First-principles data

MnPS3 (space group C2/m)
functional: r2SCAN+rVV10
theoretical density: 2.96 g/cm3
decomposition energy (negative if stable): -89 meV atom⁻¹
E_coh per atom: 3.92 eV atom⁻¹

Cs2SCl5 (space group #123)
functional: r2SCAN+rVV10
theoretical density: 3.02 g/cm3
decomposition energy (negative if stable): 61 meV atom⁻¹
E_coh per atom: 2.74 eV atom⁻¹

Ti2NbSi (space group I-4)
functional: DFT (r2SCAN)
theoretical density: 5.49 g/cm3
decomposition energy (negative if stable): 2 meV atom⁻¹
E_coh per atom: 5.66 eV atom⁻¹
total DOS at the Fermi energy: 0.58 per eV per atom

KIO2F2 (potassium difluorodioxoiodate) (space group #29)
functional: DFT (r2SCAN)
theoretical density: 3.74 g/cm3
E_coh per atom: 3.14 eV atom⁻¹

AgNaO2 (space group #62)
functional: r2SCAN+rVV10
theoretical density: 5.35 g/cm3
decomposition energy (negative if stable): 76 meV atom⁻¹
E_coh per atom: 3.27 eV atom⁻¹

gamma-palladium dichloride
functional: r2SCAN+rVV10
theoretical density: 4.53 g/cm3
E_coh per atom: 3.07 eV atom⁻¹
expt.: PdCl2 (phase not stated): density = 4 g/cm³ (291 K), cohesive energy = 2.83 eV per atom (heats of formation)

Pd2ThB2C (space group #139)
functional: DFT (r2SCAN)
theoretical density: 10.04 g/cm3
decomposition energy (negative if stable): 81 meV atom⁻¹
E_coh per atom: 6.24 eV atom⁻¹
total DOS at the Fermi energy: 0.57 per eV per atom

CuBaP (space group #194)
functional: DFT (r2SCAN)
theoretical density: 5.50 g/cm3
decomposition energy (negative if stable): -59 meV atom⁻¹
E_coh per atom: 3.99 eV atom⁻¹
total DOS at the Fermi energy: 0.11 per eV per atom